r2SCAN + harmonic transition-state theory run on dangling bond on a germanium atom with two Ge and one O nearest neighbors, in the vicinity of the GeO₂/Ge(001) interface, 0.9 Å into the Ge from interface 1, total charge 0, reaction: among the atoms of Ge-H + HCl, a step that breaks Ge-H and O-H and forms Ge-Cl and H-H (remark: one path at one site in one model; a more direct path may be much lower; the products have a lower arrangement; only H's modes are counted; no tunnelling; not checked against measurements) finished: ratio of reverse rate constants for H and D, kr(H)/kr(D), at 125 °C = 1.7, ratio of reverse rate constants for H and D, kr(H)/kr(D), at 400 °C = 1.7
r2SCAN + harmonic transition-state theory run on near-interface O vacancy in polar-face SiO₂/4H-SiC interface model 3, 0.6 Å into the amorphous SiO2 from interface 2, the C face, (000-1), of 4H-SiC against SiO2, total charge +1, reaction: among the atoms of Si-H-C, a step that breaks C-H and Si-H and forms C-Si and O-H (remark: one path at one site in one model; a more direct path may be much lower; the products have a lower arrangement; only H's modes are counted; no tunnelling; not checked against measurements) finished: ratio of reverse rate constants for H and D, kr(H)/kr(D), at 125 °C = 3.3, ratio of reverse rate constants for H and D, kr(H)/kr(D), at 400 °C = 2.2